With DFT-HSE06, we obtain for Zr5TiZn4 (P4/mmm) a density of states within about 0.2 eV of the Fermi level of 0.518 states/eV per atom.
With DFT-HSE06, we obtain for a (010) thin film of zirconium platinum germanide (Zr$_2$PtGe) (thickness: approx. 8 Å, indexing: ordered cell, substitution: Ag for outermost Pt) a density of states within about 0.2 eV of the Fermi level of 0.706 states/eV per atom.
Calculations on a (100) thin film of intermetallic LaAg$_4$Al$_2$ (thickness: approx. 10 Å, indexing: ordered cell, substitution: Li for outermost Ag) with DFT-r2SCAN yield a density of states within about 0.2 eV of the Fermi level of 0.538 states/eV per atom.
With SOGGA, we obtain for the (110) surface of Y3CTe (Cmcm) (14.6 Å film) a density of states within about 0.2 eV of the Fermi level of 0.857 states/eV per atom.
With DFT-r2SCAN, we obtain for the (110) surface of NbMo (Pm-3m) (13.6 Å film) a density of states within about 0.2 eV of the Fermi level of 0.789 states/eV per atom.
With DFT-HSE06, we obtain for the (11$\bar{2}$0) facet of intermetallic CaAu$_2$Al (R$\bar{3}$m) (film thickness 6.7 Å) (remark: doubtful) a density of states within about 0.2 eV of the Fermi level of 0.329 states/eV per atom.
With DFT-PBEsol, we obtain for the (1 0 0) facet of intermetallic MnCo$_4$Ni$_4$ (I4/mmm) (film thickness 7.4 Å) a density of states within about 0.2 eV of the Fermi level of 1.254 states/eV per atom, a spin polarisation near the Fermi level of -51.52 % and a largest spin moment on one atom of 3.014 μB.
Calculations on the (10-10) surface of VIrGa (P-62m) (18.6 Å film) with DFT-PBEsol yield a density of states within about 0.2 eV of the Fermi level of 0.742 states/eV per atom.
With DFT-PBEsol, we obtain for a (110) thin film of intermetallic Nb$_4$Mo (approx. thickness: 10 Å, orientation: {310} (parent cubic basis), substitution: Ni for outermost Nb) a density of states within about 0.2 eV of the Fermi level of 0.978 states/eV per atom.
Calculations on the (1 1 0) facet of strontium copper germanide (SrCuGe) (I4$_1$md) (film thickness 7.6 Å) with DFT-HSE06 yield a density of states within about 0.2 eV of the Fermi level of 0.522 states/eV per atom.
With DFT-HSE06, we obtain for the (1 0 0) facet of intermetallic RhCo$_8$ (I4/mmm) (film thickness 7.5 Å) a density of states within about 0.2 eV of the Fermi level of 0.281 states/eV per atom, a spin polarisation near the Fermi level of -7.16 % and a largest spin moment on one atom of 2.148 μB.
With DFT (LDA), we obtain for the (10-10) surface of TiNi3Zn2 (P-3m1) (10.6 Å film) a density of states within about 0.2 eV of the Fermi level of 0.718 states/eV per atom.
With DFT-HSE06, we obtain for the (1 1 0) facet of intermetallic FeCo$_2$Pt$_5$Ni$_2$ (P2/m) (film thickness 4.6 Å) a density of states within about 0.2 eV of the Fermi level of 0.269 states/eV per atom, a spin polarisation near the Fermi level of -27.61 % and a largest spin moment on one atom of 3.669 μB.
Calculations on the (0 1 0) facet of intermetallic NiCu$_2$Sn$_4$ (C2/m) (film thickness 10.3 Å) with DFT-r2SCAN yield a density of states within about 0.2 eV of the Fermi level of 0.386 states/eV per atom.
With DFT-HSE06, we obtain for a (010) thin film of intermetallic La$_6$Ag$_5$Al (approx. thickness: 8 Å, orientation: {110} (parent cubic basis), substitution: Au for outermost Ag) a density of states within about 0.2 eV of the Fermi level of 0.697 states/eV per atom.
With DFT-HSE06, we obtain for the (1 0 0) facet of ordered Sr$_{0.5}$Ca$_{0.5}$Si$_2$ (I$\bar{4}$m2) (film thickness 4.3 Å) a density of states within about 0.2 eV of the Fermi level of 0.492 states/eV per atom.
Calculations on the (11$\bar{2}$0) facet of vanadium cobalt nickel silicide (VCo$_2$NiSi$_5$) (P3m1) (film thickness 5.6 Å) with r2SCAN+rVV10 (remark: doubtful: the cells may differ in a second way, such as a distortion that only some of them made, so their differences needn't come from the stated change) yield a density of states within about 0.2 eV of the Fermi level of 0.588 states/eV per atom.
Calculations on the (001) surface of CuMoO4-III (P-1) (5.8 Å film) with DFT-PBEsol (remark: not the ground state) yield a density of states within about 0.2 eV of the Fermi level of 0.256 states/eV per atom and a spin polarisation near the Fermi level of -27.52 %.
With r2SCAN+SOC, we obtain for MgGa2 (I4/mmm) a density of states within about 0.2 eV of the Fermi level of 0.359 states/eV per atom and a mean Fermi velocity of 11.99 10⁵ m/s.
Calculations on the (11$\bar{2}$0) facet of strontium phosphide (Sr$_2$P) (R$\bar{3}$m) (film thickness 6.7 Å) with r2SCAN+rVV10 yield a density of states within about 0.2 eV of the Fermi level of 0.574 states/eV per atom.
Calculations on the (10-10) surface of Mg3Pt2PdGa3 (P-62m) (6.0 Å film) with DFT-PBEsol (remark: doubtful) yield a density of states within about 0.2 eV of the Fermi level of 0.550 states/eV per atom.
Calculations on intermetallic Mg$_4$La$_2$AuAg (Amm2) with DFT-PBEsol yield a density of states within about 0.2 eV of the Fermi level of 0.643 states/eV per atom, a shear modulus (Hill average) of 25.89 GPa, a Young's modulus (Hill average) of 66.87 GPa, a Poisson's ratio (Hill average) of 0.291, a longitudinal speed of sound in a polycrystal of 3.882 km/s and a transverse speed of sound in a polycrystal of 2.107 km/s.
With BEEF-vdW, we obtain for the (11-20) surface of BaAuGe (P-6m2) (11.1 Å film) a density of states within about 0.2 eV of the Fermi level of 0.824 states/eV per atom.
With DFT-r2SCAN, we obtain for the (11$\bar{2}$0) facet of intermetallic MgLaPdAg (R3m) (film thickness 9.3 Å) a density of states within about 0.2 eV of the Fermi level of 0.603 states/eV per atom.
With r2SCAN+SOC, we obtain for Ge2SbTe4 (C2/m) a density of states within about 0.2 eV of the Fermi level of 0.403 states/eV per atom.
Calculations on the (100) surface of CaGa2Al2 (P4/nmm) (4.3 Å film) with DFT-r2SCAN (remark: doubtful) yield a density of states within about 0.2 eV of the Fermi level of 0.349 states/eV per atom.
Calculations on the (100) surface of SrPdCuGe2 (I-4m2) (4.3 Å film) with DFT-HSE06 yield a density of states within about 0.2 eV of the Fermi level of 0.362 states/eV per atom.
Calculations on the (0 0 1) facet of intermetallic YIrSn (Pnma) (film thickness 15.9 Å) with DFT-PBEsol yield a density of states within about 0.2 eV of the Fermi level of 0.580 states/eV per atom.
Calculations on the (100) surface of MnNi2Zn (I4/mmm) (7.5 Å film) with DFT-HSE06 (remark: doubtful: the cells may be in different spin or electronic states, so their differences needn't come from the stated change) yield a density of states within about 0.2 eV of the Fermi level of 0.309 states/eV per atom and a spin polarisation near the Fermi level of 7.85 %.
With OFR2, we obtain for intermetallic Zr$_2$PdAl (P4/mmm) a density of states within about 0.2 eV of the Fermi level of 0.733 states/eV per atom.
With DFT (LDA), we obtain for the (001) surface of TaIrSi (Pnma) (14.5 Å film) a density of states within about 0.2 eV of the Fermi level of 0.620 states/eV per atom.
With DFT (LDA), we obtain for the (1 1 0) facet of intermetallic Nb$_2$CrMn (Fm$\bar{3}$m) (film thickness 10.8 Å) a density of states within about 0.2 eV of the Fermi level of 1.022 states/eV per atom, a spin polarisation near the Fermi level of 1.28 % and a largest spin moment on one atom of 1.690 μB.